DFT results

Bi2GeTe4(0001)/MoSe2(0001) by r²SCAN+rVV10 with HSE06 band edges (remark: this method missed its lab check) -> valence offset (film less substrate) 0.18 eV, conduction offset (film less substrate) -1.10 eV
Ca3Pt2In3 in No. 189 by r2SCAN meta-GGA -> field gradient Vzz (Pt) 26.3 ×10²¹ V/m², field gradient's asymmetry (Pt) 0.00